Simulation summary

compound, space group, case, functional, enthalpy of formation [eV atom⁻¹]
GaP0.745As0.255, F-43m, random alloy, r²SCAN, -0.50